Computed values

crystal	symmetry	system	theory	remark	result	experiment
BaSe3	Pc	neutral Se vacancy (site 2 of 3), 32-atom cell, Se-rich	r2SCAN-L	doubtful: it includes the strain energy of another functional's geometry	formation energy 0.49 eV	-
MgCd$_2$S$_2$Se(100)	Imm2	6.2 Å film	DFT-LDA	-	ionization energy 6.12 eV	-
CsAlTe$_3$	P2$_1$/c	neutral interstitial Ar atom (Ar$_{\mathrm{i}}$), 40-atom cell, from the pure elements	HSE06 hybrid DFT	doubtful: it includes the strain energy of another functional's geometry	formation energy 0.84 eV	-
Ca$_4$Pd$_2$Au(10$\bar{1}$1)	R$\bar{3}$m	12.7 Å film	HSE06 hybrid DFT	-	density of states N(E) averaged over approximately E$_F$ ± 0.2 eV 0.415 states/eV per atom	-
cubic Laves phase Au$_2$Pb	-	-	r2SCAN meta-GGA	-	cell length a 8.045 Å	a = 7.946 Å (C15 Cu2Mg type)
CdZn4Se4Te	I-4m2	-	GGA-PBEsol	-	theoretical lowest direct band-gap energy E$_{dir}$ 0.815 eV	-
YZnAsO	R-3m	(11-20) surface, 9.8 Å film	HISS	doubtful: it includes the strain energy of another functional's geometry	γ$_{surf}$ 0.87 J/m^2	-
Nb$_3$Mo$_2$Ru	-	(010) surface slab, about 14 Å thick ({110} on the underlying cubic axes)	HSE06 hybrid DFT	doubtful	density of states N(E) averaged over approximately E$_F$ ± 0.2 eV 0.486 states/eV per atom	-
Ti$_6$BP$_2$	P$\bar{6}$2m	-	r2SCAN+D3(BJ)-ATM	-	density of states N(E) averaged over approximately E$_F$ ± 0.4 eV 0.411 states/eV per atom	-
SrAgBiSe$_3$	P2$_1$/m	Hf atom occupying a Bi lattice site (Hf$_{\mathrm{Bi}}$), 1 in 4	HISS	doubtful: the k-mesh, or the interpolation on it, may be too coarse	theoretical max. energy gap near E$_F$ 1.690 eV; theoretical E$_{gap}$ (HOMO-LUMO) 0.148 eV	-
ordered In$_{0.5}$Al$_{0.5}$S	Pnma	-	rev-vdW-DF2	-	enthalpy of formation -0.88 eV atom⁻¹	-
AgCd2AlSe4	I-42m	(100) surface, 9.0 Å film	r2SCAN meta-GGA	-	ionization energy 6.09 eV	-
Zn4SSeTe2	R3m, #160	Hg_Zn defect (next to 3 S and 1 Te), 1-in-16 replacement	GGA-PBEsol	-	energy of substitution 0.70 eV	-
TaSn$_3$S$_8$	P2/m	Se atom occupying a S lattice site (Se$_{\mathrm{S}}$) (site 1 of 4), 1 in 16	r2SCAN-L	doubtful: it includes the strain energy of another functional's geometry	energy of substitution 0.20 eV	-
Sc$_2$SbTe	R$\bar{3}$m	Mo atom occupying a Sc lattice site (Mo$_{\mathrm{Sc}}$), 1 in 14	r2SCAN meta-GGA	-	density of states N(E) averaged over approximately E$_F$ ± 0.4 eV 0.518 states/eV per atom	-
Ni3Al2	Fdd2	(100) surface, 8.4 Å film	r2SCAN meta-GGA	-	average nearest-neighbour interatomic distance 2.378 Å; distance between the top and bottom atomic planes of the slab 6.703 Å; shortest interatomic distance 2.330 Å	-
MgPdCuO$_4$	Imma	-	MS-PBEl	-	theoretical max. energy gap near E$_F$ 0.406 eV; theoretical E$_{gap}$ (HOMO-LUMO) 0.406 eV	-
stannite CuMn$_2$InSe$_4$	-	Fe atom occupying a Mn lattice site (Fe$_{\mathrm{Mn}}$), 1 in 8	GGA-PBEsol	-	net spin magnetic moment per cell 1 μB; maximum local spin moment 3.996 μB	-
TaPd	P4/mmm	(101) surface, 11.5 Å film	r2SCAN meta-GGA	-	γ$_{surf}$ 2.30 J/m^2	-
ordered Cd$_{0.4}$Zn$_{0.6}$Se(11$\bar{2}$0)	R3m	4.1 Å film	GGA-PBEsol	-	theoretical band gap 2.16 eV	-
Ti$_6$CoNi$_5$	C2/m	-	MACE-MPA-0 (machine-learned potential)	doubtful: the cell and its end members may not have kept one structure	ΔH$_{mix}$ relative to TiCo (Immm) and TiNi (Immm) 5.626 meV per atom	-
Mo$_5$Al$_3$(001)	I4/mcm	11.1 Å film	GGA-PBEsol	-	density of states N(E) averaged over approximately E$_F$ ± 0.2 eV 0.706 states/eV per atom	-
ZnTiO$_3$(010)	Cmc2$_1$	13.7 Å film	HISS	-	ionization energy 7.73 eV	-
InPd$_4$Sb$_3$	-	(010) surface slab, about 11 Å thick (on the ordered crystal's own axes), with As for the outermost Sb	HSE06 hybrid DFT	-	workfunction 4.96 eV	-
InGa$_2$PAs$_2$	P3m1	neutral Ga self-interstitial (Ga$_{\mathrm{i}}$), 36-atom cell, from the pure elements	r2SCAN meta-GGA	doubtful	formation energy 2.66 eV	-
RuFeCoGa	F$\bar{4}$3m	Zn atom occupying a Co lattice site (Zn$_{\mathrm{Co}}$), 25% Zn	rSCAN	-	density of states N(E) averaged over approximately E$_F$ ± 0.4 eV 0.365 states/eV per atom; spin polarization ratio near the Fermi energy 1.28 %; net spin magnetic moment per cell 17.73 μB; maximum local spin moment 3.032 μB	-
V$_5$Al$_3$	C2/m	Nb atom occupying a vanadium lattice site (Nb$_{\mathrm{V}}$) (next to 4 Al and 8 V), 1 in 20	r2SCAN meta-GGA	-	energy of substitution 0.14 eV	-
PtPd	P$\bar{6}$m2	neutral Pd-on-Pt antisite defect (Pd$_{\mathrm{Pt}}$), 36-atom cell, Pt-rich	r2SCAN+rVV10	doubtful: it includes the strain energy of another functional's geometry	formation energy 0.04 eV	-
SrMgAg	-	(100) surface slab, about 9 Å thick (on the ordered crystal's own axes)	GGA-PBEsol	-	cell length a 4.527 Å; unit-cell parameter b 8.052 Å; average nearest-neighbour interatomic distance 2.958 Å; thickness between the outermost atoms 6.786 Å	-
AlB2-type UB$_2$	-	neutral interstitial O atom (O$_{\mathrm{i}}$), 36-atom cell, U-rich	HSE06 hybrid DFT	doubtful: it includes the strain energy of another functional's geometry	formation energy 0.10 eV	-
Ba$_4$ZrTa$_3$O$_{12}$	R$\bar{3}$m	-	MACE-MPA-0 (machine-learned potential)	-	Hill-averaged shear modulus G$_H$ 33.56 GPa; Young's modulus E in the Hill approximation 90.85 GPa; C$_{11}$ 159.0 GPa; C$_{12}$ 60.31 GPa; C$_{13}$ 75.78 GPa; C$_{33}$ 198.9 GPa	-
Ta6CrGa	Pm-3	-	r2SCAN meta-GGA	-	density of states N(E) averaged over approximately E$_F$ ± 0.4 eV 0.670 states/eV per atom; spin polarization ratio near the Fermi energy -18.71 %; Hill-averaged shear modulus G$_H$ 96.79 GPa; Young's modulus E in the Hill approximation 248.2 GPa; C$_{11}$ 356.7 GPa; C$_{12}$ 106.4 GPa	-